* Li2CaSiO4 (P3_121, #152): DFT-PBEsol enthalpy of formation -2.77 eV/atom
* AuGaSeTe (P-6m2, #187): PBE+D3 enthalpy of formation -0.04 eV/atom
* HfTaCN (P3m1, #156): DFT-PBE enthalpy of formation -0.74 eV/atom
* NaLaSn2O6 (Pmm2, #25): PBE+D3(BJ) (remark: doubtful: it includes the strain energy of another functional's geometry) enthalpy of formation -2.16 eV/atom
* Li4OS (P-43m, #215): MACE-MPA-0 (machine-learned potential) enthalpy of formation -1.34 eV/atom
* Cu2PBr (P3m1, #156): PET-OMAD-S (machine-learned potential) (remark: doubtful: it includes the strain energy of another functional's geometry) enthalpy of formation -0.09 eV/atom
* Ga2SbB3N6 (P3m1, #156): PET-MAD-S 1.6 (machine-learned potential) enthalpy of formation -0.25 eV/atom
* AuBiTeSe (R3m, #160): DFT-PBE enthalpy of formation -0.11 eV/atom
* CsPbFBr2 (P4/mmm, #123): SevenNet-l3i5 (machine-learned potential) enthalpy of formation -1.79 eV/atom
* LuYTa2O8 (C2, #5): DFT-PBEsol (remark: doubtful: it includes the strain energy of another functional's geometry) enthalpy of formation -3.37 eV/atom
* Mg6S4SeTe (P3m1, #156): PBEsol+D3(BJ) (remark: doubtful: it includes the strain energy of another functional's geometry) enthalpy of formation -1.29 eV/atom
* ZrTa3Si4 (Pmm2, #25): RPBE (remark: doubtful: it includes the strain energy of another functional's geometry) enthalpy of formation -0.27 eV/atom
* Cs5AuSb2 (R-3m, #166): DFT (r2SCAN) (remark: doubtful: it includes the strain energy of another functional's geometry) enthalpy of formation -0.61 eV/atom
* Mn3Pd (P-6m2, #187): DFT (r2SCAN) (remark: doubtful: it includes the strain energy of another functional's geometry) enthalpy of formation 0.31 eV/atom
* TiSnPtSe6 (Cm): PBE+rVV10L (remark: doubtful: it includes the strain energy of another functional's geometry) enthalpy of formation -0.59 eV/atom
* LaNbO4 (Cmmm, #65): LAK (remark: doubtful: it includes the strain energy of another functional's geometry) enthalpy of formation -3.18 eV/atom
* Pb2TeSe5 (C2/c): LAK (remark: doubtful: it includes the strain energy of another functional's geometry) enthalpy of formation -0.16 eV/atom
* Ge2BiGaTe5 (P3m1): DFT-PBEsol (remark: doubtful: it includes the strain energy of another functional's geometry) enthalpy of formation -0.16 eV/atom
* YMnSi (P4/nmm, #129): DFT-PBEsol enthalpy of formation -0.62 eV/atom
* ZrTi2Si2Ge (Cmmm, #65): rev-vdW-DF2 (remark: doubtful: it includes the strain energy of another functional's geometry) enthalpy of formation -0.52 eV/atom
* ZrWVC3 (P3m1, #156): DFT-PBEsol enthalpy of formation -0.42 eV/atom
* Sc2ZrNbAg4 (Pmm2, #25): PET-OMat-S (machine-learned potential) enthalpy of formation -0.01 eV/atom
* Sn3SiS4Se4 (P-3m1, #164): PET-OMAD-S+D3(BJ) (machine-learned potential) enthalpy of formation -0.45 eV/atom
* Nb4S6SeTe (P3m1, #156): MACE-MPA-0 (machine-learned potential) (remark: doubtful: it includes the strain energy of another functional's geometry) enthalpy of formation -0.90 eV/atom
* Fe3Pd (P-6m2, #187): WC (remark: doubtful: it includes the strain energy of another functional's geometry) enthalpy of formation 0.18 eV/atom
* CeHfO4 (C2/c, #15): rSCAN (remark: doubtful: it includes the strain energy of another functional's geometry) enthalpy of formation -3.80 eV/atom
* TaSn2S6 (P-3m1): DFT (LDA) (remark: doubtful: it includes the strain energy of another functional's geometry) enthalpy of formation -0.67 eV/atom
* CdHgZnS3 (P3m1, #156): DFT-PBE enthalpy of formation -0.49 eV/atom
* BeSnAs2 (R3m): DFT (LDA) enthalpy of formation -0.06 eV/atom
* Zr3HfO8 (Amm2, #38): DFT (r2SCAN) enthalpy of formation -3.80 eV/atom
* CoNiSi (P3m1, #156): MACE-MPA-0 (machine-learned potential) enthalpy of formation -0.45 eV/atom
* BaMgTe2O7 (Ama2): DFT-PBEsol (remark: doubtful: it includes the strain energy of another functional's geometry) enthalpy of formation -1.89 eV/atom